DFT-PBEsol gives a neutral Al-site vacancy (VAl) (site 8 of 9) in Pt4Cu2Al9 (P3m1) (45-atom cell, from the pure elements) a defect formation enthalpy ΔH_f of 2.03 eV.